DFT results

Formula  Method  Remark  Distance to the nearest Au atom at the step's foot [angstrom]  q<sub>Bader</sub> at the step foot [e]  Size of the Hirshfeld local spin moment at the step foot [μB]
a single Ti adatom at an A step (with a square microfacet) of Au(111)  r²SCAN+rVV10  the adatom is metastable, as it's lower once it enters or rearranges the surface  2.64  1.38  1.56